DFT (PBEsol) predicts that RbKAgSb in Ama2, No. 40 (remark: doubtful) has a total (electronic + ionic) dielectric constant of 12.